Calculated properties

Within DFT (PBEsol), Mg3CTe (space group Pm-3m) is found to have a cell parameter a of 4.460 Å, a calculated density of 3.979 g/cm³, a mean NN distance of 2.415 Å, a min. Mg–1NN distance of 2.230 Å and a first-shell Mg bond distance (max.) of 2.230 Å.

Within DFT (PBE), Hf₂LaNaO₆ (space group P4/mmm) (9 GPa) is found to have a V/N of 13.2 A^3/atom.

Within GW (G0W0 from PBEsol), InScYN₃ (space group I4mm) is found to have a computed minimum direct band gap of 1.495 eV.

Pb₄HgNi (space group I422) was studied in revTPSS, where its electronic DOS in a window of about ±0.2 eV centered on the Fermi energy equals 0.479 states/eV per atom.

Within DFT (PBE), Pb₂Co₂Y (space group I4/mmm) is found to have a V/N of 21.3 A^3/atom.

WMo₃S₈ (space group Pmm2) was studied in GFN1-xTB (tight binding) (remark: doubtful: it relaxed to a cell whose proportions differ from the given one's by over 8%), where its hole effective mass (harmonic mean over directions) equals 0.942 m₀, its arithmetic mean of the Voigt and Reuss shear moduli equals 27.93 GPa, its Young's modulus (Voigt–Reuss–Hill average) equals 71.80 GPa and its ν (Hill average) equals 0.285.

Within PET-MAD-S 1.6 (machine-learned potential), SnH2 (space group Fm-3m) is found to have an arithmetic mean of the Voigt and Reuss shear moduli of 11.34 GPa, a Young's modulus (Voigt–Reuss–Hill average) of 31.72 GPa, an elastic stiffness c11 of 65.18 GPa, an elastic stiffness c12 of 45.77 GPa, an elastic stiffness c44 of 12.58 GPa and a ν (Hill average) of 0.399.

Within r²SCAN+SOC, Th₃Si₂ (space group P4/mbm) ((100) biaxial strain, ε = +2%) is found to have an electronic DOS in a window of about ±0.2 eV centered on the Fermi energy of 0.816 states/eV per atom.